Calculated properties

Compound  Symmetry  System  Method  Remark  Result
the reaction Ni(tmeda)Cl2* → Ni(CH3N(CH2)CH2CH2N(CH3)CH3)Cl2* + H* on Al/Ni-terminated NiAl(110) precovered with 11.0 H per nm²  -  1.64 nm² cell, tmeda: tetramethylethylenediamine  rev-vdW-DF2  -  TS C···H distance (bond cleavage) 1.66 Å; abs(ν_imag) at the TS, rigid slab 1065 cm^-1; Bader charge on the adsorbate in the transition state (net) -1.19 e; ZPE difference between transition state and initial state -0.18 eV
amorphous SiO₂ with a surface OH density of 4.1 nm⁻²  -  etch step (*O)SiF3 + HF(g) + iPrOH(g) → *OH + CH3(CH(CH3)(OH))(g) + SiF4(g) (HF breaking the last Si-O back bond, with iPrOH as the proton's relay; once the site has reacted with 2 HF), at the Si that starts bonded to F at 1.56, F at 1.57, F at 1.57 and O at 1.60 Å, whose 1.60 Å bond breaks, 1.45 nm² cell  HSE06-D3(BJ)//r²SCAN+rVV10 with a CCSD(T) cluster correction  not checked against measurements; one patch of a glass that a learned potential made; one site of one small amorphous model; the surface is metastable, as it has a lower form  energy change on co-adsorbing the two unreacted molecules (negative means bound) -1.22 eV; ΔE_rxn with reactants and products at infinite separation -0.16 eV; ΔE (separated reactants → adsorbed products) -0.74 eV; E_des (both gaseous products together) 0.57 eV
PtO(cod)* → Pt(cod)* + O* on the Pt(111) surface  -  cod: 1,5-cyclooctadiene  optB88-vdW//rev-vdW-DF2  this method puts whole depositions too far uphill  reaction energy for separately adsorbed reactants and products -0.49 eV
molybdenum monophosphide  No. 187  dissolved Cd, rich limits set by the pure elements or spontaneous vacancies, ignoring other compounds  PBEsol on r²SCAN geometries  the same calculation in r2SCAN missed its lab check; this route is in doubt  equilibrium activation energy for diffusion by the Mo vacancy mechanism, relative to its most stable site (Mo-rich limit) 7.59 eV; equilibrium activation energy Q for diffusion via Mo vacancies in the P-rich limit, measured from its lowest-energy site 4.68 eV
the gas-phase abstraction Mo((CH3)3CN)2Cl2 + SiH3 → Mo((CH3)3CN)2Cl + SiH3Cl  -  -  ωB97M-V//ωB97X-D3(BJ)  -  Eckart κ(T) for the highest transition state at T = 100 °C 1; Eckart κ(T) for the highest transition state at T = 200 °C 1; Eckart κ(T) for the highest transition state at T = 300 °C 1; Eckart κ(T) for the highest transition state at T = 400 °C 1
thermal ALD of HfSi on Si-terminated HfSi(210) (axes b < c < a) from HfCl4, then SiH3Cl  -  doses: 10 Pa for 2 s then 100 Pa for 10 s, with 5 s purges  a mean-field microkinetic model on rev-vdW-DF2 (worse than guessing on published processes)  this model missed its lab check; some by-products' volatility is assumed; no growth of HfSi; that may be false, as this functional puts deposition too far uphill  net Hf deposition per ALD cycle at 400 °C 0.00 atoms/nm²; net Si deposition per ALD cycle at 400 °C 0.00 atoms/nm²
germanium  -  N-In pair (N_Ge–In_Ge), at the measured lattice, charge -1, spin 1/2, about C3v symmetry, nucleus: Ge with 4 Ge at 2.44 to 2.50 Å, 2.5 Å from the atom with the most spin, mean of 6 alike  HSE06 hybrid DFT  the cell is far too small for this state; sensitive to the k-mesh; rough, as it's sensitive to the k-mesh; the isotropic part lacks core polarization  ⁷³Ge isotropic HF parameter a -14.8 MHz; anisotropic ⁷³Ge hyperfine coupling constant b (A∥ = a + 2b) -0.69 MHz
amorphous Ga-Zn oxide (Ga:Zn = 5:1)  -  O atom (neighbours Ga at 1.82 Å (which has 4 O), Ga at 1.85 Å (4 O), Zn at 2.05 Å (5 O)), defect-free, quenched sample 2, 1 eV broadening, energy scale calibrated to ZnO's measured peak  r²SCAN with half a core hole  not checked against measurements; a learned potential made the glass  cross section at the 1st of 2 maxima in the O K-edge NEXAFS spectrum 1.55 Mb; σ_abs at O K-edge peak 2 of 2 0.55 Mb
amorphous In-Ga-Zn oxide (In:Ga:Zn = 3:1:1)  -  In atom (bonded to 6 O; 3.75 Å from the defect) at an O vacancy holding one H (charge +1; as H on metal; the missing O was bonded to 2 In and 2 Zn; nearest metals Zn at 1.9 Å, Zn at 1.9 Å, In at 2.1 Å, In at 2.5 Å and Zn at 3.7 Å)  r2SCAN meta-GGA  not checked against measurements; a learned potential made the glass; without the cell's charged background, about 0.2 eV higher per unit of positive charge; with the core hole its sign may differ  initial-state In 1s core-level shift (CLS) from the mean In binding energy in the defect-free film -0.03 eV; In 1s binding energy shift in the initial-state approximation, relative to the same atom without the defect -0.03 eV
the reaction H2O* → OH* + H* on Mo(110) precovered with 6.2 I per nm²  -  1.12 nm² cell  harmonic transition-state theory on rev-vdW-DF2  this method missed its lab check on clean surfaces' barriers  200 °C forward rate constant, log10(k/s⁻¹) 7.7; 300 °C forward rate constant, log10(k/s⁻¹) 8.5; 400 °C forward rate constant, log10(k/s⁻¹) 9.1; log10 of the site-normalized backward rate constant in s⁻¹ at unit coverages, 300 °C -1.1
Cl loss from CoCl₂* to give CoCl* and Cl* on the Si-terminated (111) facet of CoSi₂ already carrying 16.1 Si adatoms per nm²  -  1.12 nm² cell  r²SCAN+rVV10//rev-vdW-DF2  the same calculation in rev-vdW-DF2 missed its lab check on clean surfaces' barriers; it may split as it lands  Ea from the adsorbed reactant 0.92 eV
gaseous ScCl3(py)  -  name: trichloro(pyridine)scandium  binary-encounter-Bethe (BEB) theory on G0W0 levels//ωB97X-D3(BJ)  not checked against measurements  peak value of the total electron ionisation cross-section Q_ion 26.5 Å²; electron kinetic energy at the ionisation cross-section peak (E_peak) 72 eV
α-aluminium oxide  No. 167  H-Hf pair (Hᵢ–Hf_Al), net spin 1 μB at charge -1 and 0 μB at charge -2, in a metastable form at charge -1  HSE06 hybrid DFT  -  offset ΔQ of the potential energy curve minima for charge states -1 and -2 3.97 amu^½ Å; peak atomic displacement for the -1/-2 charge-state pair 0.44 Å
monoclinic ZrO2  P21/c  Ga on Zr's site next to Ge on Zr's site, charge 0, spin 1/2, about C1 symmetry, nucleus: O with 1 Ga at 1.91 Å and 2 Zr at 2.21 to 2.25 Å, 2.26 Å from the atom with the most spin  DD-PBE0 on HSE06 geometries  a lower, rearranged state exists  a_iso(¹⁷O) -62.9 MHz; uniaxial hyperfine constant b of the oxygen-17 nucleus (A∥ = a + 2b) -61.5 MHz; quadrupolar coupling constant χ of oxygen-17 -4.84 MHz; Voronoi spin population of the atom 0.377 electrons
Cl loss from SiHCl₃* to give SiHCl₂* and Cl* on the Si-terminated (10-12) facet of NbSi₂ already carrying 13.7 Si adatoms per nm²  -  1.53 nm² cell  harmonic transition-state theory on r²SCAN+rVV10//rev-vdW-DF2  the same calculation in rev-vdW-DF2 missed its lab check on clean surfaces' barriers; the layer has a lower arrangement that the search missed  200 °C forward rate constant, log10(k/s⁻¹) 3.5; 300 °C forward rate constant, log10(k/s⁻¹) 5.1; 400 °C forward rate constant, log10(k/s⁻¹) 6.1; common logarithm of the reaction probability per molecule striking the surface from the gas at 300 °C -7.0
cubic yttrium(III) oxide  No. 206  Co replacing Y (Co_Y), charge -2, spin 1, on the Y site with 6 O at a mean 2.28 Å, about C1 symmetry, nucleus: Y with 6 O at 2.21 to 2.36 Å, 3.26 Å from the atom with the most spin  r²SCAN on HSE06 geometries  -  Voronoi spin population of the atom -0.026 electrons